First-principles data

Formula & Functional & Remark & Energy of the defect at the boundary minus that of the same defect in bulk CoSi$_2$ [eV] \\
\hline
diffusion of the pair of substitutional Cl and a vacancy on Co sites along the Σ11 (113)[1-10] symmetric tilt grain boundary in fluorite CoSi2 & RPBE & not checked against measurements & -2.14 \\